Within HSE06 on r²SCAN geometries, an O atom (bonded to 1 In and 1 Ga at 1.79 to 2.02 Å) in amorphous InGaZnO₄ (a-InGaZnO₄) (sample 8, generated by quenching, no defect introduced) (remark: such values missed their lab check; a learned potential made the glass) is found to have an electric quadrupole coupling constant C_Q of the O-17 nucleus of -6.38 MHz.